Computed values

Within PBEsol on HSE06 geometries, Sc on Hf's site next to W on Hf's site in monoclinic HfO2 (space group P21/c) (charge +2, spin 1/2, about C1 symmetry, nucleus: Hf with 7 O at 2.04 to 2.25 Å, 2.25 Å from the atom with the most spin) (remark: the isotropic part lacks core polarization) is found to have a ¹⁷⁷Hf Fermi contact hyperfine interaction of -10.6 MHz and a ¹⁷⁷Hf anisotropic hyperfine parameter b (A∥ = a + 2b) of -0.27 MHz.